DFT results

Within HSE06 hybrid DFT, zinc gallate spinel (remark: or more) is found to have a minimum vertical separation between the two lowest conduction bands near the CBM (HSE06) of 3 eV.
Within HSE06 hybrid DFT, Ga3O3(PO4) in R3m (remark: or more) is found to have a minimum vertical separation between the two lowest conduction bands near the CBM (HSE06) of 3 eV.